Computed values

CaMn2O4 [Pbcm], element: Mn by r²SCAN+U+V => mean r2SCAN linear-response U 6.45 eV, average metal–ligand intersite Hubbard V from linear response (r2SCAN) 0.99 eV
LiV4O5F7 [P1], element: V by r²SCAN+U+V => mean r2SCAN linear-response U 6.44 eV, average metal–ligand intersite Hubbard V from linear response (r2SCAN) 1.46 eV